Simulation summary

formula; space group; system; method; remark; result
Nb6NiAg; Pm-3, cubic; -; SevenNet-l3i5 (machine-learned potential); -; lowest ω_opt(Γ) (< 0 if imaginary) 88.02 cm⁻¹
PdNi3Si2; P-6m2, hexagonal; -; PET-OMat-S (machine-learned potential); -; lowest ω_opt(Γ) (< 0 if imaginary) -49.38 cm⁻¹
Fe5Pd; P-3m1, trigonal; -; DFT-PBEsol; -; lowest ω_opt(Γ) (< 0 if imaginary) 29.36 cm⁻¹
Cu2Mo2O7; P-1; -; PBE0-1/3; -; lowest ω_opt(Γ) (< 0 if imaginary) 31.35 cm⁻¹
Mo4Al; I4/m, tetragonal; -; DFT-HSE06; -; lowest ω_opt(Γ) (< 0 if imaginary) 188.6 cm⁻¹
Cu6InSn; P-6m2; -; SevenNet-l3i5 (machine-learned potential); -; lowest ω_opt(Γ) (< 0 if imaginary) 66.19 cm⁻¹
Au2AgSb; P4/mmm, tetragonal; -; PET-OMat-S (machine-learned potential); -; lowest ω_opt(Γ) (< 0 if imaginary) 51.04 cm⁻¹
CdHg3Zn4Te8; P3m1, trigonal; -; SevenNet-0 (machine-learned potential); -; lowest ω_opt(Γ) (< 0 if imaginary) 12.58 cm⁻¹
Mg2ZrGeO6; R3, rhombohedral; -; DFT-PBEsol; -; "lowest ω_opt(Γ) (< 0 if imaginary) 203.4 cm⁻¹; mean high-frequency relative permittivity 4.149; zero-frequency electronic refractive index (directional average) 2.037; refractive index difference n_e − n_o -0.013"
Co2TaAl; P4/mmm, tetragonal; -; DFT-PBEsol; -; lowest ω_opt(Γ) (< 0 if imaginary) 143.8 cm⁻¹
Hf4TiMo; Amm2, orthorhombic; -; PET-OMat-S (machine-learned potential); -; lowest ω_opt(Γ) (< 0 if imaginary) 51.97 cm⁻¹
ZnCl2; -; two-dimensional structure, in-plane ε_xx = ε_yy = +0.75%; DFT-PBEsol; -; lowest ω_opt(Γ) (< 0 if imaginary) 124.7 cm⁻¹
InGa3Al2N6; C222, orthorhombic; -; DFT-PBEsol; -; "lowest ω_opt(Γ) (< 0 if imaginary) 145.3 cm⁻¹; mean high-frequency relative permittivity 5.759; zero-frequency electronic refractive index (directional average) 2.400"
Sn5C4O; R-3m, rhombohedral; -; MACE-MPA-0 (machine-learned potential); -; lowest ω_opt(Γ) (< 0 if imaginary) -140.0 cm⁻¹
Sc5Zn4Al; P4/mmm, tetragonal; -; PET-MAD-S 1.6 (machine-learned potential); -; lowest ω_opt(Γ) (< 0 if imaginary) 69.47 cm⁻¹
Ba2Mg6In; P-3m1, trigonal; -; PET-OMat-S (machine-learned potential); -; lowest ω_opt(Γ) (< 0 if imaginary) 59.52 cm⁻¹
Hg4Cd3Se2Te5; R3m, rhombohedral; -; Stillinger-Weber (force field); -; lowest ω_opt(Γ) (< 0 if imaginary) 18.80 cm⁻¹
C2H3N; P21/c, monoclinic; under 1.5 GPa pressure; rVV10; -; lowest ω_opt(Γ) (< 0 if imaginary) 90.22 cm⁻¹
Ba3Sr3Zn2CdGa3; Imm2, orthorhombic; -; PET-OMAD-S (machine-learned potential); -; lowest ω_opt(Γ) (< 0 if imaginary) 30.67 cm⁻¹
BeCd5S4Te2; P3m1, trigonal; -; BEEF-vdW; -; lowest ω_opt(Γ) (< 0 if imaginary) 18.33 cm⁻¹
TiNi3; Pmmn, orthorhombic; -; DFT-HSE06; -; lowest ω_opt(Γ) (< 0 if imaginary) 133.6 cm⁻¹
Nb2VReS8; Imm2, orthorhombic; -; r2SCAN+D3(BJ); -; lowest ω_opt(Γ) (< 0 if imaginary) -118.2 cm⁻¹
CoMn3; P4/nmm, tetragonal; -; DFT-PBEsol; doubtful; lowest ω_opt(Γ) (< 0 if imaginary) 103.2 cm⁻¹
Au6CdSb; Pmm2, orthorhombic; -; PET-OMat-S (machine-learned potential); -; lowest ω_opt(Γ) (< 0 if imaginary) 37.19 cm⁻¹
Hf3AuCu2Zn3; P-62m, hexagonal; -; MACE-MPA-0 (machine-learned potential); doubtful: it relaxed to a cell whose proportions differ from the given one's by over 8%; lowest ω_opt(Γ) (< 0 if imaginary) 70.67 cm⁻¹
PtCuGaIn; F-43m, cubic; -; MACE-MPA-0 (machine-learned potential); -; lowest ω_opt(Γ) (< 0 if imaginary) 45.74 cm⁻¹
FeNiAl2; P4/mmm, tetragonal; -; DFT-PBEsol; -; lowest ω_opt(Γ) (< 0 if imaginary) 199.4 cm⁻¹
V3Ag2; I4/mmm, tetragonal; -; DFT-HSE06; -; lowest ω_opt(Γ) (< 0 if imaginary) 78.78 cm⁻¹
Mn3Cu2IrSi6; C2/m, monoclinic; -; DFT-PBEsol; -; lowest ω_opt(Γ) (< 0 if imaginary) 88.82 cm⁻¹
Mn2NiSn3; Cmmm; -; DFT-HSE06; -; lowest ω_opt(Γ) (< 0 if imaginary) 49.13 cm⁻¹
C4H3N3; Pc, monoclinic; under 3 GPa pressure; HSE06+D3(BJ); -; lowest ω_opt(Γ) (< 0 if imaginary) 79.01 cm⁻¹
ScAgCu4; F-43m, cubic; -; DFT-PBEsol; -; lowest ω_opt(Γ) (< 0 if imaginary) 107.2 cm⁻¹